Simulation summary

Compound, Symmetry, Theory, Result
tetragonal IrRh2Nb3, "P4/mmm, tetragonal", r²SCAN, mean Bader charge (Nb) 1.10 e; mean Bader charge (Rh) -1.04 e; mean Bader charge (Ir) -1.22 e
orthorhombic Pt3V12As, "Pmmm, orthorhombic", r²SCAN, plasma frequency 2.05 eV; rms Fermi velocity 1.33 ×10⁵ m/s; resistivity times mean free path 17.8 ×10⁻¹⁶ Ω m²; lowest plasma frequency 1.70 eV; highest plasma frequency 2.25 eV; resistivity times mean free path along best axis 15.7 ×10⁻¹⁶ Ω m²
tetragonal RhRu2Y5, "I4/mcm, tetragonal", r²SCAN, nearest neighbours (Ru–Ru) 2.47 Å; nearest neighbours (Y–Ru) 2.90 Å; nearest neighbours (Y–Rh) 3.09 Å
rhombohedral NpH2Br, "R-3m, rhombohedral", r2SCAN+rVV10, field gradient Vzz (Br) 2.72 ×10²¹ V/m²; field gradient's asymmetry (Br) 0.22; quadrupole coupling size (Br) 20.3 MHz; highest NQR line (Br) 10.2 MHz